formula & space group & case & functional & remark & result \\
\hline
Mo3Rh2Cu3 & Amm2 & - & HSE06 & - & density of states within about 0.2 eV of the Fermi level 0.754 states/eV per atom \\
Y$_4$MgZn & P4/mmm, tetragonal & - & HSE06 & - & formation energy -0.2 eV per atom \\
A15 Nb$_3$Rh & - & ε$_{biax}$ = +1.5% in the (001) plane & HSE12+SOC & without LO-TO splitting & highest zone-center phonon frequency 323 cm⁻¹ \\
ZrNi$_3$B & Pm$\bar{3}$m, cubic & - & GAM & - & formation energy -0.2 eV per atom \\
KNaGa$_2$Si$_2$ & P4mm, tetragonal & - & PET-OMat-S (machine-learned potential) & - & volume 24 Å³ per atom \\
KGaSi & P6$_3$/mmc, hexagonal & - & PBEsol & - & formation energy -0.1 eV per atom \\
Ti2AlN & P63/mmc & - & PBEsol & - & density of states within about 0.2 eV of the Fermi level 0.456 states/eV per atom \\
lanthanum zirconium oxide & C2/m, monoclinic & - & r2SCAN & - & mean distance from Zr to its 4 nearest neighbours 1.998 Å \\
InCuSb$_2$ & Cmmm, orthorhombic & - & r2SCAN & - & volume 25 Å³ per atom \\
Mn2FeGa & F-43m & -1% biaxial strain in the (001) plane & HSE12 & - & theoretical band gap 0.0 eV \\
ZrSnO$_4$ & Cmmm, orthorhombic & - & HSE06+BSE & - & refractive index at 589 nm with excitons 2.170 \\
B19 TiAu & Pmma, orthorhombic & +1.5% (001) biaxial strain, out-of-plane dimension fixed & rVV10 & - & net magnetic moment 0.5 μB per atom \\